First-principles data

When MgMn4O5 in P3m1 is calculated with PBE+U, the volume is 13.7 Å³/atom.
When NbO8TaZr2 in P-4m2 is calculated with DFT (PBEsol), the volume is 10.7 Å³/atom.